First-principles data

At the RPBE ΔSCF on r2SCAN+rVV10 geometries level, a surface Ru atom (bonded to 9 Ru, and to N of the adsorbate; 1.2 Å below the adsorbate-free surface's top heavy atom) beside intact adsorbed benzotriazole on (2×2)-O_hcp/Ru(0001) at θ_O = 0.25 (adsorbate coverage of 0.99 per nm²) (remark: its lab check passed, but had no case like this) shows a core-level Ru 3d5/2 binding energy (from the Fermi level, calibrated to one measured line) of 279.75 eV and a core-level Ru 3d5/2 binding-energy shift (relative to the substrate's own line) of -0.25 eV.